Calculated properties

* CsKSnTe2Se in P-1: r2SCAN+rVV10 number of 5p electrons per cesium atom in filled states 6.0, occupied Cs 5p band centre relative to the VBM -8.06 eV, number of 3p electrons per potassium atom in filled states 6.0, occupied K 3p band centre relative to the VBM -13.50 eV, number of 5s electrons per tin atom in filled states 1.3, occupied Sn 5s band centre relative to the VBM -7.63 eV
* Sr18Co12O35 in P1: r2SCAN+U number of 3d electrons per cobalt atom in filled states 6.9, occupied Co 3d band centre relative to the VBM -4.63 eV, number of 2p electrons per oxygen atom in filled states 5.2, occupied O 2p band centre relative to the VBM -2.64 eV
* Cr3SnS8 in R-3m: DFT (r2SCAN) number of 3d electrons per chromium atom in filled states 4.7, barycentre of the filled part of the Cr 3d band referenced to the Fermi energy -2.16 eV, number of 5s electrons per tin atom in filled states 1.2, barycentre of the filled part of the Sn 5s band referenced to the Fermi energy -7.94 eV, number of 5p electrons per tin atom in filled states 2.0, number of 3p electrons per sulfur atom in filled states 4.5
* GeTe3 in Pmm2: r2SCAN+rVV10 number of 5p electrons per tellurium atom in filled states 4.0, barycentre of the filled part of the Te 5p band referenced to the Fermi energy -3.42 eV
* La6GaSn in P4/mmm: DFT (r2SCAN) number of 4p electrons per gallium atom in filled states 2.2, barycentre of the filled part of the Ga 4p band referenced to the Fermi energy -1.13 eV, number of 5s electrons per tin atom in filled states 1.3, barycentre of the filled part of the Sn 5s band referenced to the Fermi energy -7.11 eV, number of 5p electrons per tin atom in filled states 2.8, barycentre of the filled part of the Sn 5p band referenced to the Fermi energy -1.88 eV
* Cs2K2CdSb2 in R-3m: r2SCAN+rVV10 number of 5s electrons per antimony atom in filled states 1.8, occupied Sb 5s band centre relative to the VBM -7.81 eV, number of 5p electrons per antimony atom in filled states 4.6, occupied Sb 5p band centre relative to the VBM -0.76 eV
* C13H10BrClN2PdS in P-1: r2SCAN+rVV10 number of 2p electrons per nitrogen atom in filled states 3.1, occupied N 2p band centre relative to the VBM -5.27 eV, number of 1s electrons per hydrogen atom in filled states 0.7, occupied H 1s band centre relative to the VBM -5.99 eV, number of 4d electrons per palladium atom in filled states 8.8, occupied Pd 4d band centre relative to the VBM -1.99 eV
* C8H11FeO5 in P21/m: r2SCAN+rVV10 number of 2p electrons per oxygen atom in filled states 4.8, occupied O 2p band centre relative to the VBM -3.88 eV
* TaNiZn in P-62m: DFT (r2SCAN) number of 5d electrons per tantalum atom in filled states 4.4, barycentre of the filled part of the Ta 5d band referenced to the Fermi energy -2.65 eV, number of 3d electrons per nickel atom in filled states 8.8, barycentre of the filled part of the Ni 3d band referenced to the Fermi energy -2.42 eV, number of 3d electrons per zinc atom in filled states 9.9, barycentre of the filled part of the Zn 3d band referenced to the Fermi energy -7.57 eV
* C11H13BrN2O2 in P21: r2SCAN+rVV10 number of 2p electrons per carbon atom in filled states 2.7, occupied C 2p band centre relative to the VBM -5.17 eV, number of 1s electrons per hydrogen atom in filled states 0.6, occupied H 1s band centre relative to the VBM -6.59 eV, number of 2p electrons per oxygen atom in filled states 4.6, occupied O 2p band centre relative to the VBM -4.93 eV
* NaTl3Th2Te6 in C2/m: r2SCAN+rVV10 number of 5s electrons per tellurium atom in filled states 1.7, occupied Te 5s band centre relative to the VBM -10.53 eV, number of 5p electrons per tellurium atom in filled states 4.5, occupied Te 5p band centre relative to the VBM -2.04 eV
* Ba2Mg3AuSn4 in P-4m2: DFT (r2SCAN) number of 5p electrons per tin atom in filled states 3.7, barycentre of the filled part of the Sn 5p band referenced to the Fermi energy -2.07 eV
* La3TaPd12 in P4/mmm: DFT (r2SCAN) number of 4d electrons per palladium atom in filled states 9.2, barycentre of the filled part of the Pd 4d band referenced to the Fermi energy -3.16 eV
* MoRu6Al5 in Cmmm: DFT (r2SCAN) number of 4d electrons per molybdenum atom in filled states 4.8, barycentre of the filled part of the Mo 4d band referenced to the Fermi energy -3.64 eV, number of 4d electrons per ruthenium atom in filled states 7.5, barycentre of the filled part of the Ru 4d band referenced to the Fermi energy -2.33 eV, number of 3p electrons per aluminum atom in filled states 2.0, barycentre of the filled part of the Al 3p band referenced to the Fermi energy -3.67 eV
* Ta2Nb5Mo4 in C2/m: DFT (r2SCAN) number of 5d electrons per tantalum atom in filled states 3.9, barycentre of the filled part of the Ta 5d band referenced to the Fermi energy -2.00 eV, number of 4d electrons per niobium atom in filled states 4.2, barycentre of the filled part of the Nb 4d band referenced to the Fermi energy -1.89 eV, number of 4d electrons per molybdenum atom in filled states 5.3, barycentre of the filled part of the Mo 4d band referenced to the Fermi energy -1.93 eV
* Bi4VTe7 in P-3m1: r2SCAN+rVV10 number of 6s electrons per bismuth atom in filled states 2.0, occupied Bi 6s band centre relative to the VBM -11.30 eV, number of 6p electrons per bismuth atom in filled states 2.6, number of 3d electrons per vanadium atom in filled states 3.8, occupied V 3d band centre relative to the VBM -0.84 eV, number of 5s electrons per tellurium atom in filled states 1.9
* Cs2LiCrH6 in P-3m1: DFT (r2SCAN) number of 5p electrons per cesium atom in filled states 6.0, occupied Cs 5p band centre relative to the VBM -7.73 eV, number of 3d electrons per chromium atom in filled states 4.9, occupied Cr 3d band centre relative to the VBM -0.69 eV, number of 1s electrons per hydrogen atom in filled states 1.4, occupied H 1s band centre relative to the VBM -1.61 eV
* Rb2Te3 in Immm: r2SCAN+rVV10 number of 4p electrons per rubidium atom in filled states 6.0, occupied Rb 4p band centre relative to the VBM -11.31 eV, number of 5s electrons per tellurium atom in filled states 1.9, occupied Te 5s band centre relative to the VBM -10.50 eV, number of 5p electrons per tellurium atom in filled states 4.5, occupied Te 5p band centre relative to the VBM -2.02 eV
* Ba2YO4 in I4/mmm: DFT (r2SCAN) number of 5p electrons per barium atom in filled states 5.9, barycentre of the filled part of the Ba 5p band referenced to the Fermi energy -10.88 eV, number of 4d electrons per yttrium atom in filled states 1.4, barycentre of the filled part of the Y 4d band referenced to the Fermi energy -1.97 eV, number of 2p electrons per oxygen atom in filled states 5.1, barycentre of the filled part of the O 2p band referenced to the Fermi energy -1.27 eV
* TlIn2AlF6 in P-1: DFT (r2SCAN) number of 6s electrons per thallium atom in filled states 1.8, occupied Tl 6s band centre relative to the VBM -3.99 eV, number of 6p electrons per thallium atom in filled states 0.7, occupied Tl 6p band centre relative to the VBM -2.64 eV, number of 5s electrons per indium atom in filled states 1.6, occupied In 5s band centre relative to the VBM -1.68 eV
* BaInCl3 in P21/m: r2SCAN+rVV10 number of 5p electrons per barium atom in filled states 6.0, occupied Ba 5p band centre relative to the VBM -11.62 eV, number of 5s electrons per indium atom in filled states 1.9, occupied In 5s band centre relative to the VBM -1.90 eV, number of 5p electrons per indium atom in filled states 0.8, number of 3p electrons per chlorine atom in filled states 5.7
* C16H8F6O2 in P21/c: r2SCAN+rVV10 number of 2p electrons per fluorine atom in filled states 5.1, occupied F 2p band centre relative to the VBM -6.19 eV
* Cs2CoFeS4 in Fddd: r2SCAN+rVV10 number of 5p electrons per cesium atom in filled states 6.0, barycentre of the filled part of the Cs 5p band referenced to the Fermi energy -8.46 eV, number of 3d electrons per cobalt atom in filled states 7.4, barycentre of the filled part of the Co 3d band referenced to the Fermi energy -3.35 eV, number of 3d electrons per iron atom in filled states 6.2, barycentre of the filled part of the Fe 3d band referenced to the Fermi energy -3.99 eV
* Ni5RhGa2 in Pbam: DFT (r2SCAN) number of 4p electrons per gallium atom in filled states 2.4, barycentre of the filled part of the Ga 4p band referenced to the Fermi energy -4.23 eV
* KAu4In2 in I4/mcm: DFT (r2SCAN) number of 5p electrons per indium atom in filled states 2.3, barycentre of the filled part of the In 5p band referenced to the Fermi energy -3.38 eV
* Ba2Mg4AgSn3 in P-4m2: DFT (r2SCAN) number of 5p electrons per tin atom in filled states 4.3, barycentre of the filled part of the Sn 5p band referenced to the Fermi energy -1.88 eV
* MoPd12Ga3 in P4/mmm: DFT (r2SCAN) number of 4d electrons per molybdenum atom in filled states 5.0, barycentre of the filled part of the Mo 4d band referenced to the Fermi energy -3.13 eV, number of 4d electrons per palladium atom in filled states 9.3, barycentre of the filled part of the Pd 4d band referenced to the Fermi energy -2.92 eV, number of 4s electrons per gallium atom in filled states 1.2, barycentre of the filled part of the Ga 4s band referenced to the Fermi energy -6.41 eV
* Lu3Cu4Si4 in Immm: DFT (r2SCAN) number of 3p electrons per silicon atom in filled states 3.2, barycentre of the filled part of the Si 3p band referenced to the Fermi energy -3.27 eV
* Ba5Re3O15Br in P63cm: DFT (r2SCAN) number of 4p electrons per bromine atom in filled states 5.8, occupied Br 4p band centre relative to the VBM -0.99 eV
* YbCu2Ge2 in I4/mmm: DFT (r2SCAN) number of 5d electrons per ytterbium atom in filled states 2.0, barycentre of the filled part of the Yb 5d band referenced to the Fermi energy -4.14 eV, number of 4f electrons per ytterbium atom in filled states 13.7, barycentre of the filled part of the Yb 4f band referenced to the Fermi energy -0.33 eV, number of 3d electrons per copper atom in filled states 9.7, barycentre of the filled part of the Cu 3d band referenced to the Fermi energy -3.47 eV
* ZrAu6Al in C2/m: DFT (r2SCAN) number of 4d electrons per zirconium atom in filled states 3.1, barycentre of the filled part of the Zr 4d band referenced to the Fermi energy -3.17 eV, number of 5d electrons per gold atom in filled states 9.6, barycentre of the filled part of the Au 5d band referenced to the Fermi energy -5.09 eV, number of 3p electrons per aluminum atom in filled states 2.6, barycentre of the filled part of the Al 3p band referenced to the Fermi energy -4.32 eV
* Pt6Zn8Al in R-3: DFT (r2SCAN) number of 5d electrons per platinum atom in filled states 9.3, barycentre of the filled part of the Pt 5d band referenced to the Fermi energy -3.48 eV, number of 3d electrons per zinc atom in filled states 10, barycentre of the filled part of the Zn 3d band referenced to the Fermi energy -7.23 eV, number of 3p electrons per aluminum atom in filled states 2.4, barycentre of the filled part of the Al 3p band referenced to the Fermi energy -4.56 eV